Simulation summary

The point defect Ca_Y in cubic O3Y2 in Ia-3 (charge 0, spin 1/2, on the Y site with 6 O at a mean 2.28 Å, about C1 symmetry, nucleus: Y with 6 O at 2.22 to 2.31 Å, 2.3 Å from the atom with the most spin) was studied in PBEsol on HSE06 geometries (remark: a lower, rearranged state exists; the isotropic part lacks core polarization), where its isotropic ⁸⁹Y hyperfine coupling a equals 5.58 MHz and its axial ⁸⁹Y hyperfine coupling b (A∥ = a + 2b) equals -0.42 MHz.
rock salt GaN with Be on 16.7% of the cation sites and Zr on 16.7% of the cation sites (stress-free, one quasi-random Ga32Be8Zr8N48 cell) was studied in HSE06 on r²SCAN+rVV10 geometries (remark: not checked against measurements), where its highest filled level relative to the wurtzite phase's (aligned at the anions) equals -0.01 eV and its lowest empty level relative to the wurtzite phase's (aligned at the anions) equals 0.00 eV.
Within PBEsol on HSE06 geometries, the Nb_Hf-Sr_Hf complex in monoclinic HfO2 (charge -2, spin 1/2, about C1 symmetry, nucleus: O with 3 Hf at 2.06 to 2.31 Å and 1 Nb at 2.32 Å, 2.32 Å from the atom with the most spin) (remark: the sign means little, as η is near 1) is found to have a quadrupole coupling eQVzz/h of ¹⁷O of 1.07 MHz.
Within DFT (r2SCAN), Si_As at the Ga core of the perfect 60° dislocation in AsGa in F-43m (Burgers vector 1/2⟨110⟩, line along ⟨110⟩, glide plane (111), core structure: glide set, with a 5/7 ring and a single period, one defect per 16.0 Å of line) (remark: this method missed its lab check in Si; includes the potential of a charged line, which depends on the cell) is found to have a binding energy to the dislocation (positive if they attract, charge -1) of 0.36 eV.
Within r²SCAN+rVV10//rev-vdW-DF2, SiH3CH3(ad) → SiH2CH3(ad) + H(ad) on Co/Si-terminated CoSi(100) precovered with CH3 at 6.8 × 10¹⁴ cm⁻² (1.17 nm² cell) (remark: not checked against measurements; the layer rearranges into a higher form than its reference, and a lower one may exist; the slab's lower magnetic state isn't used) is found to have a reaction energy (each species adsorbed separately) of -0.34 eV.
the elementary step cyclo[C(CHCH3)CHCHCHCH]* → cyclo[C(CHCH2)CHCHCHCH]* + H* on the Rh(100) surface was studied in harmonic transition-state theory on optB88-vdW//rev-vdW-DF2 (remark: the same calculation in rev-vdW-DF2 missed its lab check on barriers), where its log10 of the forward rate constant in s⁻¹ (200 °C) equals 8.8, its log10 of the forward rate constant in s⁻¹ (300 °C) equals 9.5, its log10 of the forward rate constant in s⁻¹ (400 °C) equals 9.9, its log10 of the backward rate constant in s⁻¹ (300 °C, per site at unit coverages) equals 6.2 and its log10 of the reaction probability per collision from the gas (300 °C) equals 0.0.
N(CH3)3 release from AlH3(N(CH3)3)* on Mo(110) precovered with 14.3 Al per nm², leaving AlH3* and N(CH3)3* (1.12 nm² cell) was studied in rev-vdW-DF2, where its Al-N distance in the transition state (breaking bond) equals 3.51 Å, its magnitude of the transition state's imaginary frequency (rigid slab) equals 40 cm-1 and its zero-point correction to the forward barrier equals -0.08 eV.
An H atom (neighbours Zn at 1.70 Å (which has 3 O), In at 2.08 Å (5 O); nearest O at 2.86 and 2.87 Å) at an O vacancy holding one H (charge -1; as H on metal; the missing O was bonded to 2 In and 2 Zn; nearest metals Zn at 1.8 Å, In at 2.3 Å, In at 2.4 Å, Zn at 2.7 Å and Zn at 3.6 Å) in amorphous In-Zn oxide (In:Zn = 1:5) was studied in DFT (r2SCAN) (remark: such values missed their lab check, which had only other elements; a learned potential made the glass; it may ionize in a larger cell; metals trap two of the electrons, and in HSE06 such forms are almost never as stable as charge +1), where its quadrupole coupling C_Q of ²H equals 0.051 MHz and its field-gradient asymmetry η equals 0.18.
Within PBEsol ΔSCF on r²SCAN geometries, the Sc_Mg-H_i complex in rock salt MgO (charge 0, atom: Mg with 1 H at 1.82 Å and 6 O at 2.08 to 2.28 Å, 1.8 Å from the defect) (remark: such values missed their lab check, which had only other elements; the frozen core may make Mg's shifts 10 to 20% too large) is found to have a core-level Mg 2p binding-energy shift (relative to the perfect crystal) of 0.18 eV.
An O vacancy with 2 N in place of 2 O beside it (charge 0; 1.0 Å into the amorphous InGaZnO4 from the interface; nearest its centre are In at 2.1 Å, In at 2.5 Å and N at 2.5 Å) in a stack of amorphous SiO2 on an amorphous InGaZnO4 substrate was studied in PBEsol on HSE06 geometries (remark: atoms' shifts narrowly missed their lab check; one small model of the interface; includes a wider rearrangement of the stack), where its initial-state O 1s binding-energy shift caused by the defect (one atom 4.9 Å from the defect's centre) equals -0.56 eV and its initial-state O 1s binding-energy shift caused by the defect (one atom 5.2 Å from the defect's centre) equals -0.10 eV.
Within RPBE//rev-vdW-DF2, HCOO adsorbed on Ru(0001) already carrying 11.8 F adatoms per square nanometre (1.02 nm² cell) (remark: the same calculation in rev-vdW-DF2 missed its lab check on clean surfaces) is found to have a formation energy (against H2O(g), CH4(g) and H2(g)) of 3.13 eV and a change in adsorption energy from the clean surface (positive if weaker) of 1.56 eV.
Within r²SCAN+rVV10//rev-vdW-DF2, the reaction Zr(CH3CH(CH2)CH3)Br3* + H* → ZrBr3* + CH3CH(CH3)CH3* on Al-terminated D023-ZrAl3(110) (remark: the same calculation in rev-vdW-DF2 missed its lab check) is found to have an activation barrier from the separately adsorbed reactants of 0.79 eV.
Within DD-PBE0 on HSE06 geometries, B on Ga's site next to F on N's site in wurtzite GaN in P63mc (charge +1, spin 1/2, about C1 symmetry) (remark: this charge is never the stable one) is found to have a net spin on all the B atoms of 0.01 electrons, a net spin on all the F atoms of 0.12 electrons, a net spin on all the Ga atoms of 0.51 electrons and a net spin on all the N atoms of 0.36 electrons.
a 6-atom Re cluster on Si(111), with one CH3 on each top Si atom (lowest form found, unreacted with the surface) was studied in DFT (PBEsol) (remark: the same calculation in r2SCAN+rVV10 missed its lab check; rests on an intact structure that is metastable against reacting with the surface), where its binding energy per atom against isolated adatoms (positive if bound) equals 5.12 eV, its energy to detach one atom as an isolated adatom equals 8.57 eV, its energy to split into adsorbed clusters of 4 and 2 atoms equals 9.91 eV and its energy to split into adsorbed clusters of 3 and 3 atoms equals 10.87 eV.
Within rev-vdW-DF2, an ordered monolayer of the carboxylic acid C5H10O2 (R-COOH → RCOO* + ½ H2, R = butyl) on unfunctionalized TiC(100) (4.29 molecules per nm², 2 per cell) (remark: not checked against measurements) is found to have a reaction energy per molecule (from the uncoated surface and the gas, negative if favourable) of -1.27 eV, a reaction energy per area (from the uncoated surface and the gas, negative if favourable) of -5.4 eV/nm² and a work function of the uncoated surface of 4.69 eV.
Within ωB97M-V/C-PCM//B3LYP-D4, the aqueous cleavage of the Si-O bond of Si(OH)2-O in the ring Si(OH)2O(SiH2O)3 (a cluster model of SiO2) by F⁻ with NH4⁺ (3 further explicit waters, etchant at 1 mol/L, its parts already together, associative path) (remark: this method missed its lab check; the change with temperature is unreliable) is found to have a log10 of the Eyring rate per bond in s⁻¹ (80 °C, 1 mol/L of preassociated etchant) of 2.0.
Within r²SCAN+rVV10, the band of the Ge-N stretch of N bonded to two C and Ge (one mode per cell) at the reacting site after the step Hf(NMe2)4 → Hf(NMe2)3* + NMe2* on p(2×2) buckled-dimer reconstruction of clean Ge(100) (1.3 nm² cell) (remark: not checked against measurements; the product may have lower forms) is found to have an infrared intensity (per cell, field normal to the surface) of 0.1 km/mol.
Within PBEsol on HSE06 geometries, the v_O-v_O complex in rutile GeO2 (charge +1, spin 1/2, about C2h symmetry, nucleus: O with 3 Ge at 1.85 to 1.95 Å, 3.42 Å from the atom with the most spin, mean of 4 alike) is found to have an isotropic ¹⁷O hyperfine coupling a of -3.31 MHz, an axial ¹⁷O hyperfine coupling b (A∥ = a + 2b) of -0.47 MHz, a quadrupole coupling eQVzz/h of ¹⁷O of 7.22 MHz and a net spin on the atom (in its Voronoi cell) of 0.003 electrons.
A Cl atom (in Cl3Ti; bonded to Ti; one of 2 alike) of reacted TiCl4 (split into Cl3Ti (on In and O) and Cl (on In)) on bare bixbyite In2O3(111) (coverage 0.56 per nm²) was studied in r²SCAN ΔSCF on r²SCAN+rVV10 geometries (remark: not checked against measurements; other products may be lower), where its core-level Cl 2p3/2 binding-energy shift (relative to Cl bonded to Ti in gaseous TiCl4) equals -2.52 eV, its initial-state part of the Cl 2p3/2 shift (relative to Cl bonded to Ti in gaseous TiCl4) equals -1.25 eV and its final-state (screening) part of the Cl 2p3/2 shift (relative to Cl bonded to Ti in gaseous TiCl4) equals -1.27 eV.
The reaction NH3(g) + CH3* → NH2* + CH4(g) (exchange with a surface group; the molecule's H atom bonds to the surface group's C atom, and the rest of the molecule stays on the surface) at a surface In atom on otherwise clean InN(11-20) (a neighbouring N bears H, 1.40 nm² cell) was studied in transition-state theory on rev-vdW-DF2//r²SCAN+rVV10 (remark: not checked against measurements), where its log10 of the rate of crossing the barrier in s⁻¹ (from the gas at 1 Torr, per free site, 400 °C) equals 0.1, its log10 of the rate of crossing the barrier in s⁻¹ (from the gas at 1 Torr, per free site, 550 °C) equals 0.4, its log10 of the rate of crossing the barrier in s⁻¹ (from the gas at 1 Torr, per free site, 700 °C) equals 0.7, its log10 of the rate constant of crossing the barrier in s⁻¹ (from the adsorbed state, 400 °C) equals 1.3, its log10 of the rate constant of crossing the barrier in s⁻¹ (from the adsorbed state, 550 °C) equals 3.4 and its log10 of the rate constant of crossing the barrier in s⁻¹ (from the adsorbed state, 700 °C) equals 4.8.
a shorted capacitor of polar (Pca21) Hf0.5Zr0.5O2 (001) between Mo(110) electrodes (8 cation planes thick, ordered alloy, bcc Mo strained to fit the film, abrupt single-domain model, polarization counted from cubic fluorite, with 1/2 O added for each outermost cation at its top interface, polarized away from the top interface) was studied in LDA on r²SCAN+rVV10 geometries (remark: not checked against measurements), where its out-of-plane electric field in the film (negative if it opposes the polarization) equals 0.7 MV/cm.
Within DD-r²SCAN, the B_C-Ge_Si complex in 4H-CSi in P63mc (in its lowest form at each charge) (remark: the spin is unsure; not checked against measurements) is found to have a relaxation volume (charge +1, Fermi level at the valence band top) of 7.3 Å³, a relaxation volume (charge +1, Fermi level at the conduction band bottom) of 7.8 Å³, a slope of the formation energy with tensile biaxial strain in the (001) plane (charge +1, Fermi level at the valence band top) of -145 meV/%, a slope of the formation energy with tensile strain under uniaxial stress along [100] (charge +1, Fermi level at the valence band top, minimum over orientations) of -66 meV/% and a slope of the formation energy with tensile strain under uniaxial stress along [100] (charge +1, Fermi level at the valence band top, maximum over orientations) of -54 meV/%.
Zr-O bond breaking by HF(aq) in ZrO2 modeled as a Zr(OH)3-OZr(OH)3 cluster (4 further explicit waters, etchant at 1 mol/L, a path on which the metal first binds the new group) was studied in ωB97M-V/C-PCM//B3LYP-D4 (remark: this method missed its lab check; includes the metal's uptake of water; the metal may hold too few waters; forms with a further bridge, which can be much lower, were left out), where its Gibbs energy of the reactant complex relative to the separated reactants (25 °C) equals -130.5 kJ/mol, its Gibbs energy of the first transition state relative to the separated reactants (Zr-F forms, 25 °C) equals -91.4 kJ/mol, its Gibbs energy of the first intermediate relative to the separated reactants (with the bond whole and a new group other than water on the metal, 25 °C) equals -177.9 kJ/mol, its Gibbs energy of the second transition state relative to the separated reactants (2 H transfers, 25 °C) equals -140.3 kJ/mol, its Gibbs energy of the second intermediate relative to the separated reactants (with the bond whole and a new group other than water on the metal, 25 °C) equals -186.8 kJ/mol and its Gibbs energy of the third transition state relative to the separated reactants (2 H transfers, 25 °C) equals -119.5 kJ/mol.
The reaction 1/2 S2(g) → S(surface) on initially bare W(110), after adsorbing 4.7 S per nm² (0.85 nm² cell) was studied in r²SCAN+rVV10 (remark: this method missed its lab check), where its mean reaction energy (from zero up to this coverage) equals -4.06 eV and its mean reaction energy (from 3.5 per nm² up to this coverage) equals -3.64 eV.